At the r²SCAN+D3(BJ) level, W2Se3S (space group Cm) shows a shortest W–neighbor distance in the first coordination shell of 2.403 Å and a d_max from W to its first coordination shell of 2.534 Å.
According to DFT-PBE, a 2D sheet of Mo1 O6 W1 (under an in-plane biaxial strain of +2.4%) (remark: doubtful) has a shortest W–neighbor distance in the first coordination shell of 1.689 Å.